First-principles data

[r²SCAN] In₆O (R3̄m): calculated energy gap = 0.00 eV
[r²SCAN] CdPd₂ (P6₃/mmc): V/N = 16.6 Å³ per atom
[DFT-LDA] HgNiPt₄ (P4/mmm): transverse acoustic velocity vT in polycrystalline form = 1.729 km/s, ΘD (elastic) = 238.1 K
[r²SCAN+rVV10] Co₆Ge₅Al (Cmmm): total magnetic moment per atom = 0.43 μ_B/atom
[MACE-MPA-0 (machine-learned potential)] zincblende manganese telluride, +1.5% biaxial strain in the (111) plane: E_strain = 2.913 meV atom⁻¹, avg. in-plane stress (+ = tension) = 0.950 GPa
[r²SCANh] Pb₃STeSe (C2/m): calculated energy gap = 1.09 eV
[TM] BiCu₃S₄ (P4̄3m) (remark: doubtful: it includes the strain energy of another functional's geometry): ΔEf = -0.16 eV atom⁻¹
[HSE06+D3(BJ)] CH7N7O4 (Pc), -3% biaxial strain in the (001) plane: calculated energy gap = 3.86 eV
[PET-OMAD-S (machine-learned potential)] SnMgPb₂S₄ (R3̄m): frequency of the lowest Γ-point optical mode (negative values denote imaginary frequencies) = 40.57 cm⁻¹
[r²SCAN] yttrium hexaboride (Pm3̄m), -2% biaxial strain in the (110) plane: calculated energy gap = 0.00 eV
[GGA-PBEsol] Ti₃Si₅C₈ (P3m1): V/N = 11.3 Å³ per atom
[GLLB-SC] CdMgCa₂Sr₂P₄ (Cm), +2% uniaxial strain along [100], other dimensions held: calculated minimum direct band gap = 2.603 eV
[PET-OMAD-S+D3(BJ) (machine-learned potential)] SnAg₂Cl₆ (R3̄), -1% biaxial strain in the (0001) plane: E_strain = 0.882 meV atom⁻¹, avg. in-plane stress (+ = tension) = -0.628 GPa
[PET-MAD-S 1.6 (machine-learned potential)] Zn₆HgS₇ (R3m): V/N = 20.4 Å³ per atom
[HSE] GeCO4 (I-4): ΔEf = -1.38 eV atom⁻¹
[SOGGA] Au₈Rh (I4/mmm), +3% uniaxial strain along [001], other dimensions held: near-Fermi-level density of states (DOS, window half-width ≈ 0.2 eV) = 0.489 states/eV per atom, E_strain = 8.741 meV atom⁻¹, uniaxial stress σ (positive in tension) = 5.796 GPa